Computed values

Crystal & Case & Theory & Remark & Adiabatic ionization potential (cation consists of loosely bound fragments) [eV] \\
\hline
gaseous GaF3(CO) & name: carbonyltrifluorogallium & r2SCAN-D4//ωB97X-D3(BJ) & not checked against measurements; DFT may falsely share the charge between the ion's pieces & 12.04 \\